formula & symmetry & system & theory & remark & average electron effective mass [m0] \\
\hline
BaSrHfTiO6 & P4/nmm & -2.25% biaxial strain in the (001) plane & DFT-r2SCAN & doubtful & 0.69 \\
Li2TaNbO6 & P4/m & at 5 GPa & DFT-PBE & - & 0.46 \\
rhombohedral AlInO₃ & #155 & - & SCAN & - & 0.27 \\
hexagonal B₃N₂P & #187 & - & r2SCAN+rVV10 & doubtful: the gap is so narrow that the bands may be inverted & 0.11 \\
tetragonal O₅SbTa & #107 & P = 7.5 GPa & DFT-PBE & doubtful & 1.32 \\
Rh2O3 & R-3c & +3% biaxial strain in the (0001) plane & DFT-PBE & doubtful: the gap is so narrow that the bands may be inverted & 1.95 \\
rhombohedral AlInSb₂ & #160 & - & DFT-PBEsol & - & 0.03 \\
Ga2PAs & Cmm2 & -3% uniaxial strain along [100], other dimensions held & DFT-PBEsol & - & 0.17 \\